With DFT-r2SCAN, we obtain for C on O's site next to C on O's site in alpha-Al2O3 in R-3c (charge -2, atom: Al with 3 O at 1.83 to 1.92 Å and 2 C at 1.86 to 1.93 Å, 1.9 Å from the defect) a Bader charge of Al (ground state) of 2.43 e and a change in the Bader charge of Al (from the perfect crystal) of -0.08 e.